Calculated properties

Compound  System  Method  Remark  ΔG of the product complex vs. separated reactants (25 °C) [kJ mol⁻¹]
aqueous cleavage of the Si-Si bond of SiF2-Si on an edge of a ten-atom silicon cage capped with H, as on a (100) face (a cluster model of silicon), by F⁻ with NH4⁺  3 additional explicit water molecules, 1 M preassociated etchant, associative pathway  PBE0-D3(BJ)/SMD//B3LYP-D4  this method missed its lab check  -78.8
cleavage of the Si–O bond of Si(OH)3-OH by HF in the presence of H3O⁺ in water  3 additional explicit water molecules, 1 M preassociated etchant, associative pathway  PBE0-D3(BJ)/SMD//B3LYP-D4  this method missed its lab check  -9.3
Y-O cleavage reaction in the wet etch of Y silicate by aqueous HF2⁻ (model cluster Y(OH)2(H2O)-OSi(OH)3)  3 additional explicit water molecules, 1 M etchant, pathway in which the metal first binds the incoming group  r²SCAN-D4/SMD//B3LYP-D4  this method missed its lab check; includes the metal's uptake of water; the metal may hold too few waters; forms with a further bridge, which can be much lower, were left out  -98.4
the aqueous cleavage of the In-O bond of In(OH)2(H2O)-OZn(OH)(H2O)2 (a cluster model of an oxide of In, Ga, Zn or Sn, such as IGZO or ITO) by HF2⁻  3 further explicit waters, etchant at 1 mol/L, a path on which the metal first binds the new group  ωB97M-V/SMD//B3LYP-D4  this method missed its lab check; includes the metal's uptake of water; the metal may hold too few waters; forms with a further bridge, which can be much lower, were left out  -30.5
In–O bond-breaking reaction in the etching of In2O3 by aqueous HF2⁻ with NH4⁺, modeled by the In(OH)2(H2O)-OIn(OH)2(H2O) cluster  3 extra explicit H2O, [preassociated etchant] = 1 M, via initial coordination of the entering group to the metal  ωB97M-V/SMD//B3LYP-D4  this method missed its lab check; includes the metal's uptake of water; the metal may hold too few waters; forms with a further bridge, which can be much lower, were left out  -57.8
rupture of the Si–N linkage of Si(OH)3–NHSi(NH2)3 (a molecular model of silicon nitride) by HF and H3O⁺ acting together in water  3 additional explicit water molecules, 1 M preassociated etchant, associative pathway  LC-ωPBE-D3(BJ)/SMD//B3LYP-D4  this method missed its lab check  -80.5
edge-site Si(OH)2-Si bond of a Si10 cluster model of H-terminated Si(100), oxidized in water by H2O2 + F⁻  stepwise oxidation mechanism, with 3 additional explicit waters, etchant as a preformed complex at 1 M  ωB97M-V/SMD//B3LYP-D4  this method missed its lab check  -513.1
Si–Ge bond cleavage in Si(GeH3)3-GeH3 (a cluster model of SiGe) by aqueous F⁻ in the presence of NH4⁺  3 additional explicit water molecules, 1 M preassociated etchant, associative pathway  LC-ωPBE-D3(BJ)/SMD//B3LYP-D4  this method missed its lab check  23.4
Si–N bond cleavage in Si(NH2)3-NH2 (silicon nitride cluster model) via acid hydrolysis with aqueous H3O⁺  associative path, 1 extra explicit water, 1 M etchant  ωB97M-V/SMD//B3LYP-D4  this method missed its lab check; with so few waters the separated reactants lie too high, so the etchant seems too reactive  -161.2
combined attack of H3PO4 and H3O⁺ on a Si(OSiH3)2(OH)-OSiH3 cluster representing SiO2 with Si–O bond rupture in aqueous medium  3 additional explicit water molecules, 1 M preassociated etchant, associative pathway  LC-ωPBE-D3(BJ)/SMD//B3LYP-D4  this method missed its lab check  36.6
Ge–N bond cleavage in GeF3-NH2 (a cluster model of an oxidized germanium nitride surface) by HCl in aqueous solution  3 additional explicit water molecules, 1 M preassociated etchant, associative pathway  DLPNO-CCSD(T)/CBS//B3LYP-D4 plus ωB97M-V/SMD solvation  this method missed its lab check  -75.8
the aqueous cleavage of the Ge-O bond of GeH2(GeH3)-OH (a cluster model of germanium) by F⁻  3 further explicit waters, etchant at 1 mol/L, associative path  ωB97M-V/SMD//B3LYP-D4  this method missed its lab check  83.5
the aqueous cleavage of the Si-H bond of Si(OSiH3)(SiH3)2-H (a cluster model of silicon's native oxide) by HF with H3O⁺  3 further explicit waters, etchant at 1 mol/L, its parts already together, associative path  PBE0-D3(BJ)/SMD//B3LYP-D4  this method missed its lab check  -49.3
the aqueous cleavage of the Si-C bond of Si(OH)2F-CH3 (a cluster model of a low-k organosilicate) by NH2O⁻  3 further explicit waters, etchant at 1 mol/L, associative path  r²SCAN-D4/SMD//B3LYP-D4  this method missed its lab check  -109.6
the aqueous cleavage of the Si-Si bond of Si(OH)3-SiH(SiH3)2 (a cluster model of silicon) by F⁻  3 further explicit waters, etchant at 1 mol/L, associative path  r²SCAN-D4/SMD//B3LYP-D4  this method missed its lab check  -73.1
aqueous-phase reaction of HF plus H3O⁺ with the gallium silicate model cluster Ga(OH)2(H2O)–OSi(OH)3 that breaks the Ga–O bond  3 extra explicit H2O, [preassociated etchant] = 1 M, via initial coordination of the entering group to the metal  ωB97M-V/C-PCM//B3LYP-D4  this method missed its lab check; includes the metal's uptake of water; the metal may hold too few waters; forms with a further bridge, which can be much lower, were left out  -51.8
HF2⁻-induced splitting of Ga(OH)2(H2O)-OGa(OH)2(H2O) (Ga2O3 model cluster) at its Ga–O bond under aqueous conditions  3 additional explicit water molecules, 1 M etchant, pathway in which the metal first binds the incoming group  PBE0-D3(BJ)/SMD//B3LYP-D4  this method missed its lab check; includes the metal's uptake of water; the metal may hold too few waters; forms with a further bridge, which can be much lower, were left out  -17.6
Si–H bond cleavage in the silicon cluster model Si(SiH3)(OH)2-H by NH2O⁻ in aqueous solution  explicit solvation by 3 further H2O, 1 mol dm⁻³ etchant, by an associative mechanism  ωB97M-V/C-PCM//B3LYP-D4  this method missed its lab check  -104.5
Si–Si bond cleavage in the SiGe cluster model SiF3-Si(SiH3)2GeH3 by OH⁻ in aqueous solution  explicit solvation by 3 further H2O, 1 mol dm⁻³ etchant, by an associative mechanism  ωB97M-V/C-PCM//B3LYP-D4  this method missed its lab check  -165.4
reaction Si(SiH3)(OH)2-SiH3 + OH⁻ (Si-Si cleavage, aqueous, Si cluster model)  explicit solvation by 2 further H2O, 1 mol dm⁻³ etchant, by an associative mechanism  DLPNO-CCSD(T)/CBS//B3LYP-D4 plus ωB97M-V/SMD solvation  this method missed its lab check  -134.4
the aqueous cleavage of the Si-Si bond of SiH2(SiH3)-SiH3 (a cluster model of silicon) by OH⁻  6 further explicit waters, etchant at 1 mol/L, associative path  ωB97M-V/C-PCM//B3LYP-D4  this method missed its lab check  -69.4
Si–O bond cleavage in Si(OH)3-OSi(OSiH3)3 (a cluster model of SiO2) by H3PO4 in aqueous solution  explicit solvation by 3 further H2O, 1 mol dm⁻³ etchant, by an associative mechanism  r²SCAN-D4/SMD//B3LYP-D4  this method missed its lab check  26.6
HF-mediated hydrolytic cleavage of the Si–F bond of Si(OH)2F-F in water  explicit solvation by 3 further H2O, 1 mol dm⁻³ etchant, by an associative mechanism  PBE0-D3(BJ)/SMD//B3LYP-D4  this method missed its lab check  25.2
Si–N bond cleavage in water of the SiON model cluster Si(OSiH3)2(NH2)–NHSiH3 by F⁻ accompanied by NH4⁺  3 additional explicit water molecules, 1 M preassociated etchant, associative pathway  LC-ωPBE-D3(BJ)/SMD//B3LYP-D4  this method missed its lab check  -21.5
Zr–O bond cleavage by HF in the zirconium silicate cluster model ZrF3-OSi(OH)3 in aqueous solution  3 additional explicit water molecules, 1 M etchant, pathway in which the metal first binds the incoming group  PBE0-D3(BJ)/SMD//B3LYP-D4  this method missed its lab check; includes the metal's uptake of water; the metal may hold too few waters; forms with a further bridge, which can be much lower, were left out  -73.6
Ge-O bond-breaking step for Ge (cluster model GeH2(GeH3)-OH) reacting with HF in water  explicit solvation by 3 further H2O, 1 mol dm⁻³ etchant, by an associative mechanism  PBE0-D3(BJ)/SMD//B3LYP-D4  this method missed its lab check  17.0
OH⁻-induced splitting of Si(OH)F2-OSiH3 (SiO2 model cluster) at its Si–O bond under aqueous conditions  explicit solvation by 6 further H2O, 1 mol dm⁻³ etchant, by an associative mechanism  LC-ωPBE-D3(BJ)/SMD//B3LYP-D4  this method missed its lab check  -30.9
aqueous cleavage of the Sn-O bond of Sn(OH)3-OGa(OH)2(H2O) (a cluster model of an oxide of In, Ga, Zn or Sn, such as IGZO or ITO) by H2O2 (keeping its O-O bond)  3 additional explicit water molecules, 1 M etchant, pathway in which the metal first binds the incoming group  ωB97M-V/C-PCM//B3LYP-D4  this method missed its lab check; includes the metal's uptake of water; the metal may hold too few waters; forms with a further bridge, which can be much lower, were left out  -46.5
Si-N bond breaking by aqueous N(CH3)4⁺/OH⁻ etchant in the Si nitride model cluster Si(NH2)(OH)2-NHSiH3  3 additional explicit water molecules, 1 M preassociated etchant, associative pathway  ωB97M-V/C-PCM//B3LYP-D4  this method missed its lab check  -38.1
HF2⁻-induced splitting of SiH2(GeH3)-GeH3 (SiGe model cluster) at its Si–Ge bond under aqueous conditions  explicit solvation by 4 further H2O, 1 mol dm⁻³ etchant, by an associative mechanism  r²SCAN-D4/SMD//B3LYP-D4  this method missed its lab check  -37.0
the aqueous cleavage of the Si-N bond of Si(NH2)3-NH2 (a cluster model of silicon nitride) by F⁻  6 further explicit waters, etchant at 1 mol/L, associative path  PBE0-D3(BJ)/SMD//B3LYP-D4  this method missed its lab check  -35.8
aqueous cleavage of the Si-O bond of Si(OH)3-OSO2OH (a cluster model of SiO2 in sulfuric acid) by H3PO4 with H3O⁺  3 additional explicit water molecules, 1 M preassociated etchant, associative pathway  PBE0-D3(BJ)/SMD//B3LYP-D4  this method missed its lab check  -20.6